{"compound": "hexagonal Al3Ir", "space_group": "P63/mmc", "system": "unsupported (10-10) film with a thickness of 0.83 nm, made, atomic layers: 7, termination: Al on both faces", "method": "RPBE on rescaled r2SCAN geometries", "remark": "not checked against measurements", "excess energy over the bulk crystal (0 K, surplus atoms referred to Al metal) [eV/atom]": 0.299, "excess energy per nominal surface area (0 K, surplus atoms referred to Al metal) [J/m²]": 1.27}
{"compound": "cubic purple gold", "space_group": "Fm-3m", "system": "isolated [100] wire in vacuum, 0.59 nm in diameter,, 9 atoms per unit cell, composition Al6Au3", "method": "r2SCAN", "remark": "not checked against measurements; partly reconstructed from the ideal cut; magnetic here, unlike the bulk, perhaps spuriously", "excess energy over the bulk crystal (0 K) [eV/atom]": 1.088, "excess energy per nominal surface area (0 K) [J/m²]": 1.42}